DFT (r2SCAN) gives tetragonal LaNiIrSn2 [P4/nmm, no. 129] a states at the Fermi level per eV per atom of its element (La 5d) of 0.67, a states at the Fermi level per eV per atom of its element (La 4f) of 0.072, a states at the Fermi level per eV per atom of its element (Ni 3d) of 0.37, a states at the Fermi level per eV per atom of its element (Ir 5d) of 0.32, a states at the Fermi level per eV per atom of its element (Sn 5s) of 0.024 and a states at the Fermi level per eV per atom of its element (Sn 5p) of 0.26.